Simulation summary

When a sheet of GeRhTe3 (space group R-3) (2 layers) is calculated with DFT (r2SCAN), the ionization potential (IP) is 5.0 eV.